Formula  Symmetry  Method  Atomic volume [Å³/atom]
Pd3Ag5  C2/m, No. 12  PET-MAD-S 1.6 (machine-learned potential)  16
In4BN2As3  Cm  SevenNet-0 (machine-learned potential)  21
Ti3AlN  Cmcm  BEEF-vdW  14
Na2LiBa3SbBi2  Amm2, No. 38  HSE06  35